* largely disordered Cd gate on amorphous ZrO2, with 4.5 interfacial O atoms per nm²: r²SCAN (remark: a learned potential made the glass; this method failed its lab check) gate electrode EWF 4.668 eV
* Ta on amorphous HfO2: r²SCAN (remark: a learned potential made the glass; this method failed a lab check: effective work function on HfO₂) gate electrode EWF 3.738 eV
* crystalline Hf gate on amorphous ZrO2: r²SCAN (remark: a learned potential made the glass; this method failed its lab check) gate electrode EWF 3.515 eV
* crystalline Zr3NbN4 on amorphous ZrO2: r²SCAN (remark: a learned potential made the glass; this method failed its lab check) gate electrode EWF 3.522 eV
* crystalline AlCr gate on amorphous ZrO2, with 2 interfacial O atoms per nm²: r²SCAN (remark: a learned potential made the glass; this method failed its lab check) gate electrode EWF 3.741 eV
* crystalline Ta3Nb gate on amorphous HfO2, with 2 interfacial O atoms per nm²: r²SCAN (remark: a learned potential made the glass; this method failed its lab check) gate electrode EWF 3.816 eV
* Bi3Zr gate on amorphous HfO2: r²SCAN (remark: a learned potential made the glass; this method failed a lab check: effective work function on HfO₂) gate electrode EWF 3.827 eV
* Al3Ti on amorphous Al2O3: r²SCAN (remark: a learned potential made the glass; this method failed a lab check: effective work function on HfO₂) gate electrode EWF 3.787 eV
* crystalline Ti3VN4 gate on amorphous HfO2, with 7 interfacial O atoms per nm²: r²SCAN (remark: a learned potential made the glass; this method failed its lab check) gate electrode EWF 5.713 eV
* crystalline HfNbN2 gate on amorphous Al2O3, with 4.5 interfacial O atoms per nm²: r²SCAN (remark: a learned potential made the glass; this method failed its lab check) gate electrode EWF 4.705 eV
* IrW gate on amorphous Al2O3: r²SCAN (remark: a learned potential made the glass; this method failed a lab check: effective work function on HfO₂) gate electrode EWF 4.586 eV
* crystalline TiAlN2 gate on amorphous HfO2, with 7 interfacial O atoms per nm²: r²SCAN (remark: a learned potential made the glass; this method failed its lab check) gate electrode EWF 6.128 eV
* crystalline Al3Ag gate on amorphous ZrO2: r²SCAN (remark: a learned potential made the glass; this method failed its lab check) gate electrode EWF 3.555 eV
* crystalline Zr3WN4 gate on amorphous ZrO2, with 2 interfacial O atoms per nm²: r²SCAN (remark: a learned potential made the glass; this method failed its lab check) gate electrode EWF 3.766 eV
* W3Ga gate on amorphous Al2O3: r²SCAN (remark: a learned potential made the glass; this method failed a lab check: effective work function on HfO₂) gate electrode EWF 3.982 eV
* crystalline Ta3Hf on amorphous ZrO2 with 2 O/nm² between them: r²SCAN (remark: a learned potential made the glass; this method failed its lab check) gate electrode EWF 3.774 eV
* In3La gate on amorphous HfO2: r²SCAN (remark: a learned potential made the glass; this method failed a lab check: effective work function on HfO₂) gate electrode EWF 3.425 eV
* Be3W on amorphous Al2O3: r²SCAN (remark: a learned potential made the glass; this method failed a lab check: effective work function on HfO₂) gate electrode EWF 3.850 eV
* crystalline Ti3Ir gate on amorphous ZrO2, with 2 interfacial O atoms per nm²: r²SCAN (remark: a learned potential made the glass; this method failed its lab check) gate electrode EWF 3.603 eV
* Ta3Rh gate on amorphous ZrO2: r²SCAN (remark: a learned potential made the glass; this method failed a lab check: effective work function on HfO₂) gate electrode EWF 3.991 eV
* crystalline AuPt gate on amorphous Al2O3, with 2 interfacial O atoms per nm²: r²SCAN (remark: a learned potential made the glass; this method failed its lab check) gate electrode EWF 5.879 eV
* largely disordered PtZr gate on amorphous Al2O3, with 4.5 interfacial O atoms per nm²: r²SCAN (remark: a learned potential made the glass; this method failed its lab check) gate electrode EWF 3.966 eV
* crystalline NbN gate on amorphous HfSiO4, with 4.5 interfacial O atoms per nm²: r²SCAN (remark: a learned potential made the glass; this method failed its lab check) gate electrode EWF 5.069 eV
* largely disordered NiTa on amorphous HfO2 with 7 O/nm² between them: r²SCAN (remark: a learned potential made the glass; this method failed its lab check) gate electrode EWF 4.235 eV
* Ir3Hf gate on amorphous HfO2: r²SCAN (remark: a learned potential made the glass; this method failed a lab check: effective work function on HfO₂) gate electrode EWF 4.246 eV
* crystalline Hf3WC4 gate on amorphous HfO2, with 2 interfacial O atoms per nm²: r²SCAN (remark: a learned potential made the glass; this method failed its lab check) gate electrode EWF 4.741 eV
* crystalline MoZrN2 gate on amorphous ZrO2, with 4.5 interfacial O atoms per nm²: r²SCAN (remark: a learned potential made the glass; this method failed its lab check) gate electrode EWF 4.474 eV
* CdMo gate on amorphous ZrO2: r²SCAN (remark: a learned potential made the glass; this method failed a lab check: effective work function on HfO₂) gate electrode EWF 3.843 eV
* PtRe on amorphous ZrO2: r²SCAN (remark: a learned potential made the glass; this method failed a lab check: effective work function on HfO₂) gate electrode EWF 4.601 eV
* Ta3La gate on amorphous Al2O3: r²SCAN (remark: a learned potential made the glass; this method failed a lab check: effective work function on HfO₂) gate electrode EWF 3.379 eV
* crystalline Ag3Ir on amorphous ZrO2 with 2 O/nm² between them: r²SCAN (remark: a learned potential made the glass; this method failed its lab check) gate electrode EWF 5.164 eV
* crystalline TiN gate on amorphous ZrO2: r²SCAN (remark: a learned potential made the glass; this method failed its lab check) gate electrode EWF 3.475 eV